Simulation summary

With PET-MAD-S 1.6 (machine-learned potential), we obtain for a neutral vacant niobium site in a sheet of AgNbTaS4 (28-atom cell, from the pure elements) a formation energy of 4.76 eV.
With DFT-PBEsol, we obtain for a neutral hydrogen interstitial defect in rhombohedral MoLa3O6 (space group #148) (40-atom cell, from the pure elements) (remark: not the ground state; doubtful: two programs disagree under PBEsol) a formation energy of -0.10 eV.
With TM, we obtain for a neutral Hf vacancy (next to 5 Co, 7 Cr and 4 Hf) in HfCrCo (space group Amm2) (36-atom cell, from the pure elements) (remark: doubtful: it includes the strain energy of another functional's geometry) a formation energy of 4.13 eV.
With DFT-r2SCAN, we obtain for a neutral oxygen interstitial defect in tetragonal AlGa2Co3 (space group #123) (24-atom cell, from the pure elements) (remark: doubtful: it includes the strain energy of another functional's geometry) a formation energy of 0.27 eV.
With DFT-HSE06, we obtain for a neutral Ga-on-Mg antisite (site 2 of 7) in Mg14GaSn (space group Amm2) (32-atom cell, from the pure elements) (remark: doubtful: it includes the strain energy of another functional's geometry) a formation energy of -0.16 eV.
Calculations on a neutral gallium-on-yttrium antisite defect in hexagonal GaRuY (space group #187) (36-atom cell, from the pure elements) with DFT-PBEsol yield a formation energy of 1.53 eV.
With DFT-r2SCAN, we obtain for a neutral rhodium-on-tantalum antisite defect (next to 2 Rh and 12 Ta) in orthorhombic RhTa5 (space group #65) (36-atom cell, Ta-rich) a formation energy of 0.90 eV.
Calculations on neutral interstitial tantalum in monoclinic PtTaTe5 (space group #11) (28-atom cell, from the pure elements) with MACE-MPA-0 (machine-learned potential) (remark: doubtful: it includes the strain energy of another functional's geometry) yield a formation energy of 2.29 eV.